First-principles data

Task: estimate the MACE-MPA-0 (machine-learned potential) result for Zr at the Ta position in ordered Ta$_{0.5}$Nb$_{0.5}$Ru (#123) (1 of 8 replaced).
Answer: ΔE$_{sub}$ -0.14 eV

Q: What does HSE06@PBE give for the (100) surface plane of β-NaFeO2-type zinc germanium nitride (d$_{slab}$ = 11.0 Å)?
A: The calculated energy band gap is 2.17 eV.
Experimentally, bulk ZnGeN2 (Pna21) has a band gap of 3.3 eV (approximate value).

Q: What does vdW-DF-C09 give for ZrSnGe2O8 (C222)?
A: The average volume per atom is 12.7 A^3/atom.

Task: estimate the optB88-vdW result for the (0001) surface plane of Nb$_3$Te$_4$ (#176) (d$_{slab}$ = 9.1 Å).
Answer: E$_{vac}$ − E$_F$ 4.68 eV

Task: estimate the PET-OMAD-S (machine-learned potential) result for the (10$\bar{1}$0) surface plane of Fe2P-type Pt$_2$Ge (#189) (d$_{slab}$ = 17.6 Å).
Answer: E$_{surf}$ 1.52 J/m^2

Task: estimate the r²SCAN result for the (10$\bar{1}$0) surface plane of Ti$_3$Nb$_3$Bi$_2$ (#155) (d$_{slab}$ = 8.7 Å).
Answer: E$_{vac}$ − E$_F$ 3.71 eV

Task: estimate the PBE result for the (101) surface plane of CuAl2-type Ta$_2$Ni (d$_{slab}$ = 3.8 Å).
Answer: mean density of states in a window of roughly ±0.2 eV centred on E$_F$ 1.262 states/eV per atom

Q: What does PBE give for Al at the Ge position (site 2 of 2) in ordered Ge$_{0.75}$Si$_{0.25}$O$_2$ (#10) (dopant: Al, 16.7%)?
A: The calculated max. energy gap near E$_F$ is 2.412 eV and the calculated energy gap between occupied and unoccupied states is 0.000 eV.